First-principles data

At the phonons at Γ and the response to a field (r²SCAN+rVV10) level, CdSb2 (space group I4122) (temperature: 600, bands: hse06, carriers: holes, doping: 19) shows an AMSET input static dielectric constant ε0 of 26.7 and an effective polar phonon frequency in energy units of 9 meV.
At the phonons at Γ and the response to a field (r²SCAN) level, BeGeN₂ (space group #33) shows an AMSET input static dielectric constant ε0 of 9.1 and an effective polar phonon frequency in energy units of 101 meV.
According to phonons at Γ and the response to a field (r²SCAN+rVV10), GaGe₂SbTe₆ (space group #146) (temperature: 600, bands: hse06, carriers: electrons, doping: 19) has an AMSET input static dielectric constant ε0 of 31.0 and an effective polar phonon frequency in energy units of 16 meV.
According to phonons at Γ and the response to a field (r²SCAN), Zn₃Sb₂Se₆ (space group #217) (temperature: 900, bands: hse06, carriers: electrons, doping: 19) has an AMSET input static dielectric constant ε0 of 8.7 and an effective polar phonon frequency in energy units of 25 meV.
At the phonons at Γ and the response to a field (r²SCAN+U) level, AuCu₈Ag₃O₆ (space group #2) shows an AMSET input static dielectric constant ε0 of 8.7 and an effective polar phonon frequency in energy units of 21 meV.
At the phonons at Γ and the response to a field (r²SCAN) level, In₂AgNaSe₄ (space group #166) (temperature: 600, bands: hse06, carriers: holes, doping: 19) shows an AMSET input static dielectric constant ε0 of 22.2 and an effective polar phonon frequency in energy units of 23 meV.
At the phonons at Γ and the response to a field (r²SCAN+rVV10) level, ordered Mg₀.₇₅Cd₀.₂₅Sb₂ (space group #21) (temperature: 600, bands: hse06, carriers: holes, doping: 19) shows an AMSET input static dielectric constant ε0 of 18.7 and an effective polar phonon frequency in energy units of 16 meV.
According to phonons at Γ and the response to a field (r²SCAN+rVV10), InLaPbTe₃ (space group #44) (temperature: 600, bands: hse06, carriers: holes, doping: 19) has an AMSET input static dielectric constant ε0 of 42.3 and an effective polar phonon frequency in energy units of 13 meV.
At the phonons at Γ and the response to a field (r²SCAN) level, ordered Sn₀.₅Ge₀.₅Te (space group #8) (temperature: 900, bands: hse06, carriers: electrons, doping: 19) shows an AMSET input static dielectric constant ε0 of 79.6 and an effective polar phonon frequency in energy units of 17 meV.
At the phonons at Γ and the response to a field (r²SCAN+rVV10) level, ordered GeSe₀.₈₇₅S₀.₁₂₅ (space group #2) shows an AMSET input static dielectric constant ε0 of 18.9 and an effective polar phonon frequency in energy units of 26 meV.
According to phonons at Γ and the response to a field (r²SCAN+rVV10), In₄Te₂S (space group #58) (temperature: 600, bands: hse06, carriers: holes, doping: 19) has an AMSET input static dielectric constant ε0 of 30.3 and an effective polar phonon frequency in energy units of 13 meV.
At the phonons at Γ and the response to a field (r²SCAN+rVV10) level, Ga₅CsTe₈ (space group #119) (temperature: 600, bands: hse06, carriers: holes, doping: 19) shows an AMSET input static dielectric constant ε0 of 12.1 and an effective polar phonon frequency in energy units of 16 meV.
According to phonons at Γ and the response to a field (r²SCAN+rVV10), Ca₄SbBr₅ (space group #65) (temperature: 300, bands: hse06, carriers: holes, doping: 19) has an AMSET input static dielectric constant ε0 of 9.1 and an effective polar phonon frequency in energy units of 24 meV.
According to phonons at Γ and the response to a field (r²SCAN+rVV10), IrSbAs (space group #14) (temperature: 600, bands: hse06, carriers: holes, doping: 19) has an AMSET input static dielectric constant ε0 of 26.1 and an effective polar phonon frequency in energy units of 27 meV.
At the phonons at Γ and the response to a field (r²SCAN+rVV10) level, Ga₂InRu (space group #14) (temperature: 300, bands: hse06, carriers: holes, doping: 19) shows an AMSET input static dielectric constant ε0 of 32.3 and an effective polar phonon frequency in energy units of 28 meV.
At the phonons at Γ and the response to a field (r²SCAN+rVV10) level, MgTe (space group #166) (temperature: 900, bands: hse06, carriers: electrons, doping: 19) shows an AMSET input static dielectric constant ε0 of 18.4 and an effective polar phonon frequency in energy units of 32 meV.